compound & space group & case & method & remark & result \\
\hline
MnFeCoPd & P4mm & - & DFT (PBEsol) & - & lattice constant a 2.723 Å; lattice constant c 6.506 Å \\
Sc$_{3}$RuPt$_{2}$ & P$\bar{3}$m1 & (10$\bar{1}$0) facet, 15.8 Å film & GAM & - & density of states within about 0.2 eV of the Fermi level 0.599 states/eV per atom \\
Ti$_{2}$GaC MAX phase & - & $\mathrm{O_{C}}$ center, 1 in 8 & r2SCAN meta-GGA & - & substitution energy -3.5 eV \\
In$_{3}$BAs$_{2}$Sb$_{2}$ & Cm & - & r2SCAN meta-GGA & - & lattice constant a 14.02 Å; lattice constant b 4.211 Å; lattice constant c 7.452 Å; density 5.726 g/cm³; mean distance to the nearest neighbour 2.425 Å; β of the conventional cell 99.15 ° \\
Sc$_{2}$AsSb & P6$_{3}$/mmc & neutral $\mathrm{As_{Sb}}$ center, 32-atom cell & HISS & doubtful & density of states within about 0.4 eV of the Fermi level 0.097 states/eV per atom \\
La6As2P3S & P-1 & Se substituting for P (site 2 of 2), 1 in 9 & HSE06 hybrid DFT & - & density of states within about 0.4 eV of the Fermi level 0.201 states/eV per atom \\
Ba$_{2}$Nb$_{13}$ZnO$_{18}$ & Fmm2 & - & r2SCAN+D3(BJ) & - & density of states within about 0.4 eV of the Fermi level 0.274 states/eV per atom \\
ScAuSn & P6$_{3}$mc & (10$\bar{1}$0) facet, 15.7 Å film & HSEsol & - & density of states within about 0.2 eV of the Fermi level 0.266 states/eV per atom \\
WSTe & Pm & isolated sheet, 2 layers & optB88-vdW & - & cleavage energy 0.4 J/m2 \\
NbMo$_{15}$ & Pm$\bar{3}$m & neutral $\mathrm{V_{Mo}}$ center (site 4 of 4), 32-atom cell & BEEF-vdW & - & density of states within about 0.4 eV of the Fermi level 0.636 states/eV per atom \\
Sc$_{2}$InN & Cmcm & (001) facet, 9.0 Å film & HSE12 & - & density of states within about 0.2 eV of the Fermi level 0.304 states/eV per atom \\
BaRuP & P4/nmm & - & vdW-DF2 & - & volume 29 Å³/atom \\
Hf4Ti3N7 & R3m & - & DFT (PBEsol) & - & formation energy -1.9 eV/atom \\
InGa$_{4}$AlN$_{6}$ & R3 & neutral $\mathrm{Al_{Ga}}$ center (site 2 of 2), 24-atom cell, from the pure elements & MACE-MPA-0 (machine-learned potential) & - & formation energy -1.8 eV \\
TaSn$_{4}$S$_{7}$Se$_{3}$ & P3m1 & $\mathrm{In_{Sn}}$ center (site 3 of 4), 1 in 12 & DFT-LDA & - & density of states within about 0.4 eV of the Fermi level 0.230 states/eV per atom \\
SnGe$_{4}$S$_{4}$Te & Cm & neutral $\mathrm{V_{Ge}}$ center (site 1 of 4), 30-atom cell & DFT (PBEsol) & - & theoretical gap between filled and empty levels 0.000 eV \\